Simulation summary

| crystal | symmetry | method | reflectance (450 nm) [%] | reflectance (550 nm) [%] | reflectance (633 nm) [%] | reflectance (650 nm) [%] |
|---|---|---|---|---|---|---|
| CoLaC | P2_1/c, monoclinic | r²SCAN | 50 | 52 | 53 | 53 |